At the DFT (r2SCAN) level, HP-clinoenstatite magnesium metasilicate (at 600 K) shows a v_median of heat carriers along the axis of smallest κ of 4.2 km/s and a τ_median of heat carriers along the axis of smallest κ of 3.7 ps. According to r2SCAN+rVV10, SSeZr (P3m1) (at 600 K) has a v_median of heat carriers along the axis of smallest κ of 1.7 km/s and a τ_median of heat carriers along the axis of smallest κ of 36 ps. According to DFT (r2SCAN), lanthanum pentaphosphide (P21/m) (at 600 K) has a v_median of heat carriers along the axis of smallest κ of 1.2 km/s and a τ_median of heat carriers along the axis of smallest κ of 3.6 ps. At the r2SCAN+rVV10 level, Sc3In3HfSe8 (R-3m) (at 300 K) shows a median group velocity v_g of the heat carriers in the direction of maximum thermal conductivity of 1.3 km/s and a median phonon lifetime (heat-carrying modes, κ_max direction) of 2.4 ps. At the DFT (r2SCAN) level, RBBF (R-3c) (at 300 K) shows a v_median of heat carriers along the axis of smallest κ of 1.5 km/s and a τ_median of heat carriers along the axis of smallest κ of 6.5 ps. At the DFT (r2SCAN) level, Cu3O4Sr (Cmmm) (at 300 K) shows a v_median of heat carriers along the axis of smallest κ of 1.9 km/s and a τ_median of heat carriers along the axis of smallest κ of 9.1 ps. According to r2SCAN+rVV10, PdS6Ti2 (P-1) (at 600 K) has a v_median of heat carriers along the axis of smallest κ of 1.4 km/s and a τ_median of heat carriers along the axis of smallest κ of 19 ps. According to r2SCAN+rVV10, Ba3BiCl3O3 (Pnma) (at 300 K) has a v_median of heat carriers along the axis of smallest κ of 0.97 km/s and a τ_median of heat carriers along the axis of smallest κ of 12 ps. At the DFT (r2SCAN) level, Ba3Ga2N4 (Pnna) (at 300 K) shows a v_median of heat carriers along the axis of smallest κ of 1.5 km/s and a τ_median of heat carriers along the axis of smallest κ of 9.5 ps. According to r2SCAN+rVV10, AsPSr2Zn (Cmc21) (at 600 K) has a v_median of heat carriers along the axis of smallest κ of 1.9 km/s and a τ_median of heat carriers along the axis of smallest κ of 3.6 ps. According to r2SCAN+rVV10, HgMgSe2 (R3m) (at 300 K) has a median group velocity v_g of the heat carriers in the direction of maximum thermal conductivity of 1.7 km/s and a median phonon lifetime (heat-carrying modes, κ_max direction) of 4.4 ps. At the r2SCAN+rVV10 level, AlBa2InTe5 (Cmc21) (at 300 K) shows a v_median of heat carriers along the axis of smallest κ of 0.98 km/s and a τ_median of heat carriers along the axis of smallest κ of 14 ps.